First-principles data

| Formula | System | Theory | Remark | Initial-state In 1s binding energy relative to the average for indium in the defect-free film [eV] | Change in the atom's initial-state In 1s binding energy on introducing the defect [eV] |
|---|---|---|---|---|---|
| a-InGaZnO4 at a low density of 4.75 g/cm³ | In atom (bonded to 6 O; 3.55 Å from the defect) at an O vacancy holding two H (charge 0; as two H on metals; the missing O was bonded to 1 In, 1 Ga and 1 Zn; nearest metals Ga at 2.0 Å, Zn at 2.2 Å, In at 2.2 Å, Ga at 3.0 Å and Zn at 3.7 Å) | DFT (r2SCAN) | not checked against measurements; a learned potential made the glass; with the core hole its sign may differ | -0.08 | -0.01 |